Computed values

In-Ga-O in the amorphous phase (In:Ga at. ratio 3:1), O atom (bonded to 4 In; 2.80 Å from the defect) at an O vacancy holding two H (charge +2; as one H on metal and a hydroxyl; the missing O was bonded to 4 In; nearest metals In at 2.2 Å, In at 2.2 Å, In at 2.2 Å, In at 2.7 Å and In at 3.8 Å) by HSE06 on r2SCAN geometries (remark: such values missed their lab check; a learned potential made the glass) => nuclear quadrupole coupling constant C_Q of ¹⁷O 1.49 MHz
the reaction SiH2Cl2* → SiHCl2* + H* on Si-terminated C54-TiSi2(111) precovered with 4.4 CH3CH(CH3)O per nm², 1.36 nm² cell by harmonic transition-state theory on RPBE//rev-vdW-DF2 (remark: the surface itself rearranges; the layer rearranges into a lower form than its reference; an adsorbed state may be short-lived; the layer has a lower arrangement that the search missed; counts from the reactant's rearranged layer; the top may be too high, as its layer is in a higher form than the reactant's; the search may have missed a lower arrangement of the layer; getting through the layer probably has a higher barrier; the reactant is unbound in this method, so this means little) => log10 of the rate constant of the forward reaction in s⁻¹ at 200 °C -11.5, log10 of the rate constant of the forward reaction in s⁻¹ at 300 °C -7.6, log10 of the rate constant of the forward reaction in s⁻¹ at 400 °C -4.8
gaseous Rh(CH3N(CH3)NH)Cl2 by ωB97M-V//ωB97X-D3(BJ) => relative energy of the triplet state (singlet taken as zero) 25.7 kJ/mol
fluorine-passivated Si(100)-2×1 surface with one fluorine atom on each dimer atom, etch step (*Si)2(*SiF)Si• + SF4(g) → (*Si)2(*SiF)SiF + SF3(g) (the dangling bond taking F from SF4), 1.18 nm² cell by RPBE//r2SCAN+rVV10 (remark: r2SCAN+rVV10 missed its lab check on barriers; a structure isn't fully relaxed; semilocal DFT tends to lower or remove radicals' barriers) => overall energy barrier (largest increase from any state to a subsequent one, including desorption) 0.37 eV
reaction Hf(HN(CH3)2)(N(CH3)2)3(NH)* → Hf(N(CH3)2)3(NH)* + HN(CH3)2* on Hf/N-terminated HfN(100) by optB88-vdW//rev-vdW-DF2 (remark: this method puts whole depositions too far uphill) => reaction energy with each species adsorbed separately -0.45 eV
single adsorbed Nb atom on θ-TaN(0001) bearing a full NH layer at the next N positions by rev-vdW-DF2 (remark: the same calculation in r2SCAN+rVV10 missed its lab check on metal adatoms; an idealized termination; one such structure, met by chance) => adsorption energy relative to the gas-phase atom after incorporation into or restructuring of the surface -7.306 eV
polar orthorhombic (Pca21) ZrO2 with Er on 6.25% of the cation sites and compensating vacancies on 1.56% of the O sites, (001) film at -2% biaxial strain, one quasi-random Zr30Er2O63 cell, uniform polarization reversal with oxygen crossing the cation planes, through Pbcm by DFT-PBEsol (remark: the same calculation in r2SCAN+rVV10 missed its lab check; real films switch at far lower fields) => intrinsic coercive field from max. dE/dP along the path, forward switching 17.3 MV/cm, backward intrinsic coercive field (maximum-slope estimate from the switching path) 16.3 MV/cm
V_O near the orthorhombic HfO2(100)/amorphous SiO2 interface, 0.4 Å into the orthorhombic HfO2 from interface 2, at a site bonded to 2 Hf by DFT-HSE06 (remark: one site in one model; a metastable level; this method missed its lab check) => Franck–Condon level for the +1 → 0 charge change, measured up from the VBM of orthorhombic HfO2 5.70 eV, lattice relaxation energy following the vertical +1 → 0 transition 1.11 eV, Franck–Condon level for the 0 → +1 charge change, measured up from the VBM of orthorhombic HfO2 3.41 eV, lattice relaxation energy following the vertical 0 → +1 transition 1.17 eV, mass-weighted distortion ΔQ (+1/0) 4.5 amu^½ Å
grain boundary diffusion of Mg along the Σ3(111)[1-10] symmetric tilt boundary of fcc Cu by DFT-PBEsol (remark: the same calculation in r2SCAN missed its lab check) => substitutional magnesium energy relative to the most stable magnesium state there 0.00 eV, relative stability of the Mg_Cu–V_Cu pair (energy above the most stable Mg state there) 1.08 eV
additional lanthanum atom in the amorphous TiB2 matrix, relaxed from the largest voids, mean over sites by DFT-r2SCAN (remark: this method missed its lab check; a learned potential made the glass; other atoms move most in some hops; single hops understate the barrier to diffusion) => activation energy of the lowest-barrier elementary jump 3.34 eV, insertion energy at the transition state of the easiest hop, with respect to bulk La 4.30 eV
In-Ga-Zn oxide (amorphous, 2:1:1 metal atomic ratio), In atom (bonded to 6 O; 4.00 Å from the defect) at interstitial H (charge -1; as a hydroxyl; nearest metals Zn at 2.6 Å, Ga at 2.7 Å, In at 2.7 Å, In at 2.7 Å and Zn at 3.1 Å) by DFT-r2SCAN (remark: such values missed their lab check, which had only other elements; a learned potential made the glass; it may ionize in a larger cell; metals trap two of the electrons, and in HSE06 such forms are almost never as stable as charge +1) => C_Q(¹¹⁵In) -96 MHz, η (EFG) 0.76
m-HfO2, interstitial N next to Ta substituting for Hf, charge +1, spin 1/2, about C1 symmetry, nucleus: Ta with 7 O at 2.00 to 2.27 Å and 1 N at 2.10 Å, part of the defect, 2.1 Å from the atom with the most spin by DD-PBE0 on HSE06 geometries (remark: transition-metal guests' couplings missed their lab check; this charge is never the stable one; the PAW potential made test molecules' isotropic parts too large; the isotropic part lacks core polarization) => isotropic part a_iso of the ¹⁸¹Ta hyperfine tensor -31.3 MHz
fluorinated beta-Ga2O3(010), 11.6 F/nm², ligand transfer F* + TiCl4 → Cl* + TiFCl3, which hands Cl to a top Ga atom (originally bonded to 3 F and 2 O; already with 1 Cl in place of as many F), 1.37 nm² cell by ωB97M-V//r2SCAN+rVV10 (remark: not checked against measurements; the surface is metastable, as it has a lower form) => ΔE of the deepest bound state found vs. the separated reactants -2.03 eV
H-terminated Ge(111) (one H per surface Ge atom), etch step F2(g) → F (on a further Ge) + F (on the site's neighbour Ge and the site's own Ge), with the surface's Ge-Ge (the named bond) parted (the first reaction of F2 near the Ge-Ge back bond of (*Ge)2GeF2; once the site has reacted with 1 HF), 1.25 nm² cell by r2SCAN+rVV10 (remark: its k-points omit Γ, so the gap may be too wide) => energy of the highest occupied state of the initial slab, referenced to vacuum -5.20 eV, lowest unoccupied level of the slab relative to the vacuum level before reaction -3.65 eV
CH3OH* → CH3O* + H* on Ir(211) precovered with 1.8 CH2CHCH2/nm², 1.09 nm² cell by harmonic transition-state theory on optB88-vdW//rev-vdW-DF2 (remark: the same calculation in rev-vdW-DF2 missed its lab check on clean surfaces' barriers; any barrier to entering the layer is left out) => base-10 logarithm of the reaction probability per incident gas molecule at 300 °C, if not blocked by the layer -0.2
bare GaAs(110) slab, etch step *AsH2 + *AsH → *As + AsH3(g) (AsH3 forming from AsH2 and a neighbouring AsH; once the site has reacted with 3 HF), 1.35 nm² cell by r2SCAN+rVV10 (remark: its k-points omit Γ, so the gap may be too wide; the initial surface may have a lower form; the reference surface relaxed to a lower form) => energy of the highest occupied state of the initial slab, referenced to vacuum -5.36 eV, lowest unoccupied level of the slab relative to the vacuum level before reaction -3.59 eV
amorphous-phase Ru36Si54O10, melt-quenched by DFT-PBEsol (remark: its elements have begun to separate, so it may depend on the cell's size; a learned potential made the glass) => minimum O–O interatomic distance 2.34 Å, shortest O–Ru distance 2.12 Å, shortest O–Si distance 1.61 Å, minimum Ru–Ru interatomic distance 2.64 Å, shortest Ru–Si distance 2.22 Å, minimum Si–Si interatomic distance 2.25 Å
Ga_As defect close to the pseudomorphic In0.5Ga0.5As-on-InP(001) interface, 1.0 Å into the In0.5Ga0.5As from interface 1, at a site bonded to 1 Ga + 3 In, Fermi level at the VBM of In0.5Ga0.5As, against α-Ga and grey As by DFT-r2SCAN (remark: one site in one model; not checked against measurements) => defect formation energy E_f for q = -1 2.28 eV, defect formation energy E_f for q = -2 2.95 eV
gas-phase ligand-exchange reaction SiH(CH2CH3)(CH3)2 + Zn(C2H5)2 → SiH(CH2CH3)2(CH3) + Zn(C2H5)(CH3) by ωB97M-V//ωB97X-D3(BJ) => Eckart tunneling correction factor for the highest transition state at 100 °C 1, Eckart tunneling correction factor for the highest transition state at 200 °C 1, Eckart tunneling correction factor for the highest transition state at 300 °C 1, Eckart tunneling correction factor for the highest transition state at 400 °C 1
third transition state of the Si-O cleavage reaction in the aqueous etching of SiO2 by HF (modeled with the SiF3-OSi(OH)3 cluster), 2 further explicit waters, etchant at 1 mol/L, associative path; at this point: Si-O breaks and H transfer by B3LYP-D4/C-PCM => Si–O distance to the leaving group 2.619 Å, imaginary frequency magnitude 68 1/cm
GaAs (F-43m) at 6.25% Ca occupancy of the Ga site (1.4×10²¹ Ca atoms per cm³), periodic array of neutral dopants, at the undoped r2SCAN lattice, no spin-orbit coupling by DFT-r2SCAN (remark: not checked against measurements) => valence band edge shift due to doping (lowest split component) -0.700 eV, spectral weight carried by the lowest component of the split valence band maximum 8 %, energy shift upon doping of the second-lowest component of the split valence band maximum 0.080 eV, spectral weight in the next-to-lowest level arising from valence band edge splitting 88 %
bare (111)-oriented aluminum surface, Ru atom (bonded to 4 O) of intact adsorbed RuO4, coverage 0.91 per nm² by r2SCAN ΔSCF on r2SCAN+rVV10 geometries (remark: its lab check passed, but had no case like this; its calibration, in a metal, may not carry over; at best metastable, as a reacted form is lower; less sure for a transition metal in a compound) => Ru 3d5/2 binding energy (referenced to the Fermi level, calibrated to one measured line) 282.00 eV
PtSe2-supported PtSSe layer (S-Pt-Se upward) in AbC AcB registry, sites lettered from the bottom, anions in capitals, strained to a common lattice by DFT (LDA) (remark: not checked against measurements) => VBM relative to the vacuum level above -4.844 eV, conduction band edge with respect to the vacuum level above the slab -4.439 eV
third transition state in the aqueous cleavage of the Si-N bond of Si(CH3)(NH2)2-NHSiH3 (a cluster model of SiCN) by HO2⁻ (keeping its O-O bond), 3 further explicit waters, etchant at 1 mol/L, associative path; at this point: Si-N breaks by ωB97M-V/SMD//B3LYP-D4 => Si-N Wiberg bond order (bond to the leaving group) 0.17, charge of the central Si in Knizia's intrinsic atomic orbital scheme 1.68 e, q_IAO(leaving N) -1.00 e